We ran HSE06 on Pd3CuAu2In6 (R-3) and found that its volume is 21 Å³ per atom. When In3Ga2AlP6 (Pmm2) is calculated with PBEsol, the mean electron mass is 0.11 electron masses. We ran EAM (force field) on Fe5Co (P-62m) and found that its volume is 12 Å³ per atom. We ran DD-r2SCANH on RbCs2P (Fm-3m) and found that its calculated band gap is 1.5 eV.